Simulation summary

BeHgCuSe3 [#44], keeping the BeHgCuS3 lattice | BEEF-vdW | electronic density of states near the Fermi level (within about 0.2 eV) 0.304 states/eV per atom
TaNbGe [#189] | HSE06 hybrid DFT | electronic density of states near the Fermi level (within about 0.2 eV) 0.742 states/eV per atom
In2AlSb3 [#139], -3% axial strain in the [110] direction | OFR2 | electronic density of states near the Fermi level (within about 0.2 eV) 0.568 states/eV per atom
NiAu8 [#139], -1% axial strain in the [100] direction | r2SCAN meta-GGA | electronic density of states near the Fermi level (within about 0.2 eV) 0.364 states/eV per atom | strain energy 0.374 meV atom⁻¹ | uniaxial stress (tension positive) -0.588 GPa
RhRu6Pt [P-6m2] | PBEsol+SOC | electronic density of states near the Fermi level (within about 0.2 eV) 1.009 states/eV per atom
Fe2CuAlC [#123] | r2SCAN meta-GGA | electronic density of states near the Fermi level (within about 0.2 eV) 0.363 states/eV per atom | degree of spin polarisation around E_F -38.68 % | largest local magnetic moment (spin contribution) 2.078 Bohr magnetons
LaY2RhPd2In3 [Amm2] | mBEEF | electronic density of states near the Fermi level (within about 0.2 eV) 0.691 states/eV per atom
LaRuPbSi [P21/m], -1% uniaxial strain along [010] | r2SCAN meta-GGA | electronic density of states near the Fermi level (within about 0.2 eV) 0.400 states/eV per atom | strain energy 0.835 meV atom⁻¹ | uniaxial stress (tension positive) -1.191 GPa
HfBi [#198] | GGA-PBEsol | electronic density of states near the Fermi level (within about 0.2 eV) 0.454 states/eV per atom | G_VRH 46.39 GPa | E_Hill 121.3 GPa | elastic modulus C11 196.7 GPa | elastic modulus C12 59.33 GPa | elastic modulus C44 35.49 GPa
Sr2AuZn [#11], -1.5% isotropic strain within the (001) plane | GGA-PBEsol | electronic density of states near the Fermi level (within about 0.2 eV) 0.644 states/eV per atom | strain energy 1.808 meV atom⁻¹ | mean biaxial stress (tension positive) -0.692 GPa
WZnAl2 [#25] | GGA-PBEsol | electronic density of states near the Fermi level (within about 0.2 eV) 0.424 states/eV per atom | mean carrier speed at the Fermi energy 4.675 10⁵ m/s | energy relative to the I4/mmm phase 104.5 meV atom⁻¹
Y2PbC [#194], keeping the Y2SnC lattice | r2SCAN meta-GGA | electronic density of states near the Fermi level (within about 0.2 eV) 0.357 states/eV per atom | G_VRH 54.11 GPa | E_Hill 134.6 GPa | elastic modulus C11 161.7 GPa | elastic modulus C12 52.51 GPa | elastic modulus C13 47.98 GPa
Mg2Au3Ag4 [#12] | HSE06 hybrid DFT | electronic density of states near the Fermi level (within about 0.2 eV) 0.223 states/eV per atom
MoPt3Si5 [#156] | OFR2 | electronic density of states near the Fermi level (within about 0.2 eV) 0.477 states/eV per atom
La2TiZnAs2O2 [#115], uniaxially strained by +1.5% along [100], zero transverse strain | HSE06 hybrid DFT | electronic density of states near the Fermi level (within about 0.2 eV) 0.354 states/eV per atom | strain energy 2.059 meV atom⁻¹ | uniaxial stress (tension positive) 2.318 GPa
FeMn2PtNi4 [Pmmm] | r2SCAN+rVV10 (remark: not the ground state) | electronic density of states near the Fermi level (within about 0.2 eV) 0.426 states/eV per atom | degree of spin polarisation around E_F -25.51 % | largest local magnetic moment (spin contribution) 3.760 Bohr magnetons
PbSeS [#115] | DFT-LDA | electronic density of states near the Fermi level (within about 0.2 eV) 0.353 states/eV per atom
VCo5Cu2 [#139] | r2SCAN meta-GGA (remark: doubtful) | electronic density of states near the Fermi level (within about 0.2 eV) 0.668 states/eV per atom | degree of spin polarisation around E_F -47.69 % | largest local magnetic moment (spin contribution) 1.646 Bohr magnetons
Fe2CoPt2Ni3 [Pmmm], at 16 GPa | GGA-PBEsol | electronic density of states near the Fermi level (within about 0.2 eV) 0.706 states/eV per atom | degree of spin polarisation around E_F -38.70 % | largest local magnetic moment (spin contribution) 2.828 Bohr magnetons
NbZr2SiC4 [#156], keeping the NbTi2SiC4 lattice | HSE06 hybrid DFT | electronic density of states near the Fermi level (within about 0.2 eV) 0.272 states/eV per atom
FeIr2Zn [#123] | LDA (VWN) (remark: not the ground state) | electronic density of states near the Fermi level (within about 0.2 eV) 0.882 states/eV per atom | mean carrier speed at the Fermi energy 3.797 10⁵ m/s | degree of spin polarisation around E_F 10.67 % | largest local magnetic moment (spin contribution) 1.292 Bohr magnetons
MgTiCdGa [#47], -0.5% isotropic strain within the (010) plane | DFT-LDA | electronic density of states near the Fermi level (within about 0.2 eV) 0.463 states/eV per atom | mean carrier speed at the Fermi energy 4.317 10⁵ m/s | strain energy 0.469 meV atom⁻¹ | mean biaxial stress (tension positive) -0.886 GPa
Ga3AlAsBi3 [#25] | HSE06 hybrid DFT | electronic density of states near the Fermi level (within about 0.2 eV) 0.015 states/eV per atom
NbWAl2Rh2 [#44], keeping the NbWRu2Rh2 lattice | r2SCAN+rVV10 | electronic density of states near the Fermi level (within about 0.2 eV) 0.852 states/eV per atom